Calculated properties

the reaction CH2CH(CH2)O* → CH2CHCH2* + O* on Mo(321)
functional: RPBE//rev-vdW-DF2
remark: not checked against measurements
reaction energy E_rxn, non-interacting separate adsorbates: -1.76 eV

*CH₂C(C)CH₂ → *CH₂C(C)CH + *H over Ru(0001)
functional: optB88-vdW//rev-vdW-DF2
remark: not checked against measurements
reaction energy E_rxn, non-interacting separate adsorbates: 0.21 eV

a-SiO₂ (4.1 OH/nm²), reaction O-H* + MoO2Br2 → O-MoO2Br* + HBr at a full inhibitor layer of bis(dimethylamino)dimethylsilane (bound by SiMe2(NMe2)2 + H* → SiC4H12N* + C2H7N; 2.1 per nm²), 1.45 nm² supercell
functional: r2SCAN+rVV10
remark: not checked against measurements; one patch of a glass that a learned potential made; the slab has a lower form
reaction energy before product desorption, relative to the separated reactants: -0.16 eV
overall energy change of reaction from isolated reactants to isolated products: -0.08 eV

reaction Zn(C2H5)(hfac)* → Zn(hfac)* + C2H5* on Rh(111), hfac: hexafluoroacetylacetonate
functional: rev-vdW-DF2
remark: this method puts whole depositions too far uphill
reaction energy E_rxn, non-interacting separate adsorbates: -0.10 eV

decomposition of adsorbed cyclo[CH(O)CHCH₂CH₂CHCH] to adsorbed 1,3-cyclohexadiene and adsorbed O on Ir(111), chd: 1,3-cyclohexadiene
functional: r2SCAN+rVV10//rev-vdW-DF2
remark: not checked against measurements
reaction energy E_rxn, non-interacting separate adsorbates: -0.56 eV

the reaction AlH(N(CH3)2)* → AlH* + N(CH3)2* on Al-terminated θ-CuAl2(001)
functional: rev-vdW-DF2
remark: this method puts whole depositions too far uphill
reaction energy E_rxn, non-interacting separate adsorbates: 0.39 eV